Computed values

* RbKCa2F6 (Fm-3m), +2% uniaxial deformation along [001]: WC (remark: doubtful) orientationally averaged effective hole mass (harmonic average) 3.632 m_e
* magnesiochromite (magnesium chromite), -2.4% uniaxial deformation along [111], cell otherwise fixed: DFT (PBEsol) (remark: not the ground state) orientationally averaged effective hole mass (harmonic average) 3.413 m_e, maximum spin magnetic moment on a single atom 2.829 μ_B, strain energy per atom 6.367 meV atom⁻¹, applied uniaxial stress (σ > 0 for tension) -7.870 GPa; vs observed: unstrained MgCr2O4 (Fd-3m): ordered moment = 2.63 μB (for Cr, 4.2 K)
* Na2Mg2CS (P4mm): PW91 orientationally averaged effective hole mass (harmonic average) 0.960 m_e
* cubic perovskite caesium calcium fluoride: DFT (PBEsol) (remark: doubtful) orientationally averaged effective hole mass (harmonic average) 3.631 m_e
* BaCa2Bi2 (P-3m1): DFT (PBE) orientationally averaged effective hole mass (harmonic average) 0.354 m_e
* PbZrO2Se (P4mm): DFT-LDA orientationally averaged effective hole mass (harmonic average) 0.520 m_e
* AlB2N3 (Fmm2), at 1.5 GPa: rev-vdW-DF2 (remark: doubtful) orientationally averaged effective hole mass (harmonic average) 1.005 m_e
* Mg2YPO6 (Cc), on the lattice of Mg2YVO6: DFT (PBE) (remark: doubtful) orientationally averaged effective hole mass (harmonic average) 3.456 m_e
* Pb2STe (Pm): DFT (PBE) orientationally averaged effective hole mass (harmonic average) 0.174 m_e
* LaYAl2O6 (R32): DFT (PBE) (remark: doubtful) orientationally averaged effective hole mass (harmonic average) 1.008 m_e
* fluorite-type strontium dichloride: DFT (PBE) orientationally averaged effective hole mass (harmonic average) 1.115 m_e
* sodium bismuth disulfide (NaBiS2) (R-3m), biaxially strained by +1.6% in the (0001) plane: r2SCAN+D3(BJ) (remark: doubtful) orientationally averaged effective hole mass (harmonic average) 0.804 m_e
* Cd3ZnTe2Se2 (Cmm2), +1% equibiaxial strain in (010), other strain components zero: DFT (PBE) orientationally averaged effective hole mass (harmonic average) 0.133 m_e, strain energy per atom 1.454 meV atom⁻¹, mean in-plane stress (negative in compression) 0.917 GPa
* MgAl2HfO6 (R32): DFT (PBEsol) orientationally averaged effective hole mass (harmonic average) 0.801 m_e
* aluminum(III) oxide (Al2O3) (R-3), biaxially strained by -4.5% in the (0001) plane: DFT (PBEsol) (remark: doubtful) orientationally averaged effective hole mass (harmonic average) 1.193 m_e
* lanarkite (Pb2SO5): LAK (remark: doubtful) orientationally averaged effective hole mass (harmonic average) 1.910 m_e
* lutetium orthoniobate (LuNbO4) (P-4m2): PW91 orientationally averaged effective hole mass (harmonic average) 1.416 m_e
* Al3GaP4 (P-43m), +1.6% equibiaxial strain in (111), other strain components zero: r2SCAN+D4 orientationally averaged effective hole mass (harmonic average) 0.325 m_e
* YSc2Ga2N5 (Imm2), -1.6% uniaxial strain along [001]: r2SCAN+D3(BJ) orientationally averaged effective hole mass (harmonic average) 0.445 m_e, strain energy per atom 3.227 meV atom⁻¹, applied uniaxial stress (σ > 0 for tension) -5.854 GPa
* 3C-SiC (F-43m), +1.5% biaxial strain in the (001) plane: DFT (PBEsol) orientationally averaged effective hole mass (harmonic average) 0.510 m_e, strain energy per atom 6.003 meV atom⁻¹, mean in-plane stress (negative in compression) 6.125 GPa; vs observed: unstrained SiC (3C, F-43m): hole mass = 0.45 m_e
* SrCaSn2O6 (P4/mmm): LDA+U (remark: doubtful) orientationally averaged effective hole mass (harmonic average) 0.969 m_e
* Ba2ScTaO6 (Pmm2), -1.5% uniaxial strain along [100]: rSCAN (remark: doubtful) orientationally averaged effective hole mass (harmonic average) 1.636 m_e
* MgGeTi2O6 (R3), biaxially strained by +3% in the (11-20) plane: GLLB-SC orientationally averaged effective hole mass (harmonic average) 3.337 m_e
* dipotassium disilicate (K2Si2O5) (I41/a), biaxially strained by -2% in the (110) plane: PBE+D3 (remark: doubtful) orientationally averaged effective hole mass (harmonic average) 4.828 m_e